Computed values

HSE06 hybrid DFT predicts that K$_2$TaNbO$_6$ in P4mm has a magnetization M of 0.00 μB/atom. r²SCAN+rVV10 predicts that Hg3Cd8MoAsTe8Se3 in P1 has a magnetization M of 0.00 μB/atom. r2SCAN meta-GGA gives Co$_2$Sn$_5$ in C2/c a magnetization M of 0.00 μB/atom. r2SCAN meta-GGA predicts that rock-salt YN has a magnetization M of 0.00 μB/atom.